{"formula": "BaVNiP2", "sg": "I-4m2", "xc": "HSE06", "electronic density of states near the Fermi level (within about 0.2 eV) [states/eV per atom]": 0.170, "spin polarization near E_F [%]": 68.61, "largest on-site spin moment [μB]": 1.510}
{"formula": "Sr-Zn-In compound Sr4ZnIn3", "sg": "P4/mmm", "xc": "HSE06", "electronic density of states near the Fermi level (within about 0.2 eV) [states/eV per atom]": 0.568}
{"formula": "Ti2ZnGe3 (titanium zinc germanide)", "case": "(110)-oriented slab, about 8 Å thick (on the ordered crystal's own axes), with Hf for the outermost Ti", "xc": "vdW-DF-cx", "electronic density of states near the Fermi level (within about 0.2 eV) [states/eV per atom]": 0.487}
{"formula": "V-Ir compound VIr5", "sg": "Cmmm", "xc": "vdW-DF-C09", "electronic density of states near the Fermi level (within about 0.2 eV) [states/eV per atom]": 0.638}